At the r²SCAN level, tetragonal Fe₂ThAs₂ (space group I4/mmm) shows a B0 of 116 GPa.
At the r2SCAN+rVV10 level, orthorhombic GaNi₃P₃ (space group Pmn2₁) shows an enthalpy of formation of -0.5 eV atom⁻¹.